DFT results

Within HSE06 hybrid DFT, Ba3SrNi2H8 (space group Amm2) is found to have a mean distance from Ba to its 8 nearest neighbours of 2.711 Å.